crystal & system & functional & remark & result \\
\hline
the reaction Ir(CH2CHCHCH2)(Cp)* → Ir(cyclo[CCHCHCHCH])(CH2CHCHCH2)* + H* on Ir(111) precovered with 1.9 (Cp) per nm² & 1.61 nm² cell & harmonic transition-state theory on rev-vdW-DF2 & this method missed its lab check on clean surfaces' barriers; the layer has a lower arrangement that the search missed; may be too fast, as any rise to the separated fragments isn't counted & log10 of the forward rate constant in s⁻¹ (200 °C) 11.0; log10 of the forward rate constant in s⁻¹ (300 °C) 11.3; log10 of the forward rate constant in s⁻¹ (400 °C) 11.6 \\
the reaction Mo(cyclo[CCHCHCHCH])(CO)2(NO)* → Mo(CO)2(NO)* + cyclo[CCHCHCHCH]* on Mo(110) & - & harmonic transition-state theory on RPBE//rev-vdW-DF2 & a ligand is bound by another atom than usual; an adsorbate's ring lies on the surface, and has nearly left its metal; the barrier may be far too high, as the path may not begin at the reactant's lowest pose & log10 of the forward rate constant in s⁻¹ (200 °C) 1.0; log10 of the forward rate constant in s⁻¹ (300 °C) 3.1; log10 of the forward rate constant in s⁻¹ (400 °C) 4.6 \\
Co(CH$_{2}$CHCH$_{2}$)(CO)$_{3}$* → Co(CH$_{2}$CHCH)(CO)$_{3}$* + H* on CoSi$_{2}$(111), Si-terminated, 5.4 CH$_{3}$ nm⁻² precoverage & cell cross-section 1.49 nm^2 & harmonic transition-state theory on RPBE//rev-vdW-DF2 & the surface itself rearranges; may be too fast, as any rise to the separated fragments isn't counted; the reactant is unbound in this method, so this means little & log10 of the forward rate constant in s⁻¹ (200 °C) -1.5; log10 of the forward rate constant in s⁻¹ (300 °C) 1.1; log10 of the forward rate constant in s⁻¹ (400 °C) 2.9 \\
surface reaction Ru(dmpd)2* -> Ru(CH$_{3}$C(CH)CHC(CH$_{2}$)CH$_{3}$)(dmpd)* + H* over the (10$\bar{1}$5) facet of Ru precovered with 5.9 CO per nm² & 1.69 nm² cell, dmpd: 2,4-dimethylpentadienyl & harmonic transition-state theory on r2SCAN+rVV10//rev-vdW-DF2 & the same calculation in rev-vdW-DF2 missed its lab check on clean surfaces' barriers; may be too fast, as any rise to the separated fragments isn't counted & log10 of the forward rate constant in s⁻¹ (200 °C) 13.0; log10 of the forward rate constant in s⁻¹ (300 °C) 13.1; log10 of the forward rate constant in s⁻¹ (400 °C) 13.1 \\
reaction Si3H8* → SiH3SiH2* + SiH3* on Ni/Si-terminated NiSi(111) precovered with 1.9 (EtCp) per nm² & cell cross-section 1.54 nm^2 & harmonic transition-state theory on r2SCAN+rVV10//rev-vdW-DF2 & the same calculation in rev-vdW-DF2 missed its lab check on clean surfaces' barriers; the barrier may be too high, as the path starts above the reactants' lowest state; the saddle has no imaginary mode on a rigid slab; an earlier saddle may be higher & log10 of the forward rate constant in s⁻¹ (200 °C) 3.7; log10 of the forward rate constant in s⁻¹ (300 °C) 5.2; log10 of the forward rate constant in s⁻¹ (400 °C) 6.2; log10 of the backward rate constant in s⁻¹ (300 °C, per site at unit coverages) -7.0; log10 of the reaction probability per collision from the gas (300 °C, if the layer doesn't block it) -5.5 \\
HCO(ads) → CO(ads) + H(ads) on the Rh(100) surface & - & harmonic transition-state theory on r2SCAN+rVV10//rev-vdW-DF2 & the same calculation in rev-vdW-DF2 missed its lab check on barriers & log10 of the forward rate constant in s⁻¹ (200 °C) 9.8; log10 of the forward rate constant in s⁻¹ (300 °C) 10.5; log10 of the forward rate constant in s⁻¹ (400 °C) 11.0; log10 of the backward rate constant in s⁻¹ (300 °C, per site at unit coverages) 2.5 \\
SiH$_{2}$Cl$_{2}$* dissociation to SiH$_{2}$Cl* and Cl* on C$_{6}$H$_{6}$-precovered (1.7 nm⁻²), Si-terminated C54-TiSi$_{2}$(111) & cell cross-section 1.82 nm^2 & harmonic transition-state theory on optB88-vdW//rev-vdW-DF2 & the same calculation in rev-vdW-DF2 missed its lab check on clean surfaces' barriers; it may split as it lands; the saddle has no imaginary mode on a rigid slab & log10 of the forward rate constant in s⁻¹ (200 °C) 11.3; log10 of the forward rate constant in s⁻¹ (300 °C) 11.6; log10 of the forward rate constant in s⁻¹ (400 °C) 11.8 \\
the reaction AlH2(acac)* → AlH2* + acac* on Pt(111) & acac: acetylacetonate & harmonic transition-state theory on optB88-vdW//rev-vdW-DF2 & the same calculation in rev-vdW-DF2 missed its lab check on barriers; the path may rise further; only an estimate, as no saddle converged; further bonds break past the saddle & log10 of the forward rate constant in s⁻¹ (200 °C) 11.5; log10 of the forward rate constant in s⁻¹ (300 °C) 11.6; log10 of the forward rate constant in s⁻¹ (400 °C) 11.7; log10 of the reaction probability per collision from the gas (300 °C) -4.0 \\
the reaction MoH* → Mo* + H* on Mo/Si-terminated tetragonal MoSi2(110) & - & harmonic transition-state theory on RPBE//rev-vdW-DF2 & - & log10 of the forward rate constant in s⁻¹ (200 °C) 10.0; log10 of the forward rate constant in s⁻¹ (300 °C) 10.5; log10 of the forward rate constant in s⁻¹ (400 °C) 10.9; log10 of the backward rate constant in s⁻¹ (300 °C, per site at unit coverages) 12.8 \\
CH$_{2}$CC* → CHCC* + H* on Al/Ru-terminated RuAl(110) & - & harmonic transition-state theory on optB88-vdW//rev-vdW-DF2 & the same calculation in rev-vdW-DF2 missed its lab check on barriers & log10 of the forward rate constant in s⁻¹ (200 °C) 8.1; log10 of the forward rate constant in s⁻¹ (300 °C) 8.9; log10 of the forward rate constant in s⁻¹ (400 °C) 9.5; log10 of the backward rate constant in s⁻¹ (300 °C, per site at unit coverages) 7.2 \\
dissociation of adsorbed cyclo[C(CH$_{3}$)(SiI$_{3}$)CHCHCHCH] into adsorbed cyclo[C(CH$_{3}$)(SiI$_{2}$)CHCHCHCH] and adsorbed I on the Si-terminated ZrSi$_{2}$(021) slab (axis convention c < a < b) & - & harmonic transition-state theory on optB88-vdW//rev-vdW-DF2 & the same calculation in rev-vdW-DF2 missed its lab check on barriers & log10 of the forward rate constant in s⁻¹ (200 °C) 10.5; log10 of the forward rate constant in s⁻¹ (300 °C) 10.9; log10 of the forward rate constant in s⁻¹ (400 °C) 11.2; log10 of the backward rate constant in s⁻¹ (300 °C, per site at unit coverages) -1.2; log10 of the reaction probability per collision from the gas (300 °C) 0.0 \\
Al(N(CH$_{3}$)$_{2}$)(CH$_{3}$O)* ⟶ Al(CH$_{3}$O)* + N(CH$_{3}$)$_{2}$* over the Al termination of D023-type ZrAl$_{3}$(110) & - & harmonic transition-state theory on RPBE//rev-vdW-DF2 & - & log10 of the forward rate constant in s⁻¹ (200 °C) 4.8; log10 of the forward rate constant in s⁻¹ (300 °C) 6.3; log10 of the forward rate constant in s⁻¹ (400 °C) 7.4; log10 of the backward rate constant in s⁻¹ (300 °C, per site at unit coverages) 7.0 \\